Computed values

## polar orthorhombic (Pca21) ZrO2, stress-free, single domain, axis 1 the long one and 3 along the polarization as counted from fluorite
DFT (LDA) results
remark: not checked against measurements
piezo coefficient d33: -3.5 pm/V
piezo coefficient d31: -0.7 pm/V
piezo coefficient d32: -2.9 pm/V
piezo coefficient d15: -2.0 pm/V
piezo coefficient d24: 8.9 pm/V
piezoelectric strain coefficient d33,f of a laterally clamped film, along c: -4.76 pm/V

## gas-phase reaction Pd(acac)2 + HF → PdF(acac) + Hacac, acac: acetylacetonato
transition-state theory on ωB97M-V//PBE0-D3(BJ) results
remark: not checked against measurements; the saddle lies below the separated products; the barrier from the reactants' complex may be much higher
log10 k_eff (s⁻¹) per molecule at 100 Pa co-reactant pressure and 200 °C: -5.9
log10 k_eff (s⁻¹) per molecule at 100 Pa co-reactant pressure and 300 °C: -3.0
log10 k_eff (s⁻¹) per molecule at 100 Pa co-reactant pressure and 400 °C: -1.5

## amorphous mixed oxide of indium, gallium and zinc in the atomic proportions 4:2:3, O atom (bonded to 4 In; to 3 In and 1 Zn without the defect; 3.71 Å from the defect) at an O vacancy holding one H (charge +1; as H on metal; the missing O was bonded to 2 In and 2 Ga; nearest metals Ga at 1.8 Å, Ga at 2.1 Å, In at 2.5 Å, In at 2.5 Å and Zn at 3.2 Å)
DFT-r2SCAN results
remark: such values missed their lab check; a learned potential made the glass
nuclear quadrupole coupling constant C_Q of ¹⁷O: -2.48 MHz
electric field gradient asymmetry parameter: 0.46

## amorphous In-Ga oxide (In:Ga = 1:1), O atom (of a hydroxyl; neighbours In at 2.07 Å (which has 4 O), In at 2.18 Å (5 O); H at 0.981 Å; 0.98 Å from the defect) at interstitial H (charge +1; as a hydroxyl; nearest metals In at 2.6 Å, In at 2.7 Å, Ga at 2.8 Å, In at 2.8 Å and Ga at 2.9 Å)
LAK ΔSCF on r2SCAN geometries results
remark: a learned potential made the glass; without the cell's charged background, about 0.2 eV higher per unit of positive charge
XPS chemical shift ΔEb of the O 1s level relative to its mean in the defect-free film: 1.44 eV

## the reaction SiCl2I2* → SiClI2* + Cl* on Si-terminated TiSi(210) (axes b < c < a)
harmonic transition-state theory on optB88-vdW//rev-vdW-DF2 results
remark: the same calculation in rev-vdW-DF2 missed its lab check on barriers; an adsorbate has partly split; it probably has a faster way to split; no saddle was found on the path
log10 k_fwd (s⁻¹) at 200 °C: 12.0
log10 k_fwd (s⁻¹) at 300 °C: 12.4
log10 k_fwd (s⁻¹) at 400 °C: 12.6

## substitutional ruthenium on an titanium site in a-Ti42Si8N50, averaged over sites
RPBE on r2SCAN geometries results
remark: not checked against measurements; a learned potential made the glass
substitution energy with bulk Ru and bulk Ti as reference states: 2.63 eV

## Ruddlesden-Popper Sr2TiO4 with 2 Al for Ti and 1 O vacancy in 4 formula units, lowest arrangement found, stress-free, space group Cmmm, the ideal Ruddlesden-Popper cell's axes a ≤ b
DFT (LDA) results
remark: the same calculation in r2SCAN+rVV10 missed its lab check
soft-mode frequency along the a axis: 146 1/cm
soft-mode frequency along the b axis: 146 1/cm
ω_soft (E ∥ c): 245 1/cm
soft-mode fraction of the ionic dielectric constant along a: 0.57
soft-mode fraction of the ionic dielectric tensor component ε_ion,bb: 0.62
ratio of the soft-mode dielectric strength to the ionic permittivity along c: 0.51

## CF2CCHC(CF2)OH(ads) → CF2CCHC(CF2)O(ads) + H(ads) on Al-terminated θ-phase CuAl2(001)
optB88-vdW//rev-vdW-DF2 results
remark: not checked against measurements
reaction energy E_rxn, non-interacting separate adsorbates: -0.91 eV

## wurtzite GaN with Ca on 25% of the cation sites and Si on 25% of the cation sites, stress-free, one quasi-random Ga24Ca12Si12N48 cell, uniform polarization reversal through the layered hexagonal structure
HSE06 on r2SCAN+rVV10 geometries results
computed Eg (at the transition state): 1.9 eV

## aqueous conversion of [Y(NH2OH)(H2O)7]³⁺ (square antiprismatic, singlet, ligand bound by 1 O on N, protonated at amine N) to [Y(NH2OH)(H2O)8]³⁺ (tricapped trigonal prismatic, singlet, ligand bound by 1 O on N, protonated at amine N), balanced by liquid water; ligand, in any protonation state: hydroxylamine
ωB97M-V/SMD//B3LYP-D4 with no outer waters results
remark: not checked against measurements
standard Gibbs energy change (ΔG°, 25 °C): 9.7 kJ mol⁻¹

## clean Ru(0001), reaction Ru(dmbd)(CO)3 → Ru(dmbd)(CO)3* (between the inhibitors; Ru(dmbd)(CO)3 = tricarbonyl(2,3-dimethylbutadiene)ruthenium) at a full inhibitor layer of pyridine (bound by pyridine → pyridine*; 2.5 per nm²), lateral cell area: 1.57 nm²
rev-vdW-DF2//r2SCAN+rVV10 results
remark: not checked against measurements; other bonds change too; the inhibitors move aside, over an unknown barrier
adsorbed-product state energy with respect to the isolated reactants: -2.25 eV

## gaseous AlCl2(OPh)⁺, doublet, cation of: dichloro(phenoxo)aluminium
ωB97X-D3(BJ) results
Hirshfeld spin population on the phenoxo ligand: 0.98

## TiN(111) covered by a complete O layer continuing the N sublattice, with H on one third of the O atoms, MoO2Cl2 adsorbed, lateral cell area: 0.93 nm²
RPBE//r2SCAN+rVV10 results
remark: not checked against measurements; crowded by its periodic images; the adsorbed molecule is an ion
E_ads of the molecule (negative = bound): -0.03 eV

## a single Ti adatom on Pt(111)
r2SCAN+rVV10 results
remark: this method missed its lab check on metal adatoms; the program warned about an electronic state
energy of adsorption from the free atom (negative for stable adsorption): -6.652 eV

## polar orthorhombic (Pca21) HfO2 with 25% Zr on the cation sites, the dopants filling adjacent cation planes in turn, normal to the a axis, Hf24Zr8O64 cell at its equilibrium lattice parameters
r2SCAN+rVV10 results
average Bader charge of Zr: 2.69 e
average Bader charge of Hf: 2.73 e
average Bader charge of O: -1.36 e

## one F atom replacing one O atom in amorphous In-Ga oxide (In:Ga atomic ratio 1:5), O site, d(O–Ga) = 1.84, 1.87 Å and d(O–In) = 2.09 Å in the pristine structure, EF = E_CBM, chemical potentials from ½F2 and ½O2
DD-PBE0 results
remark: a learned potential made the glass; not checked against measurements; one site in one model
energy of formation for charge state -1: -0.19 eV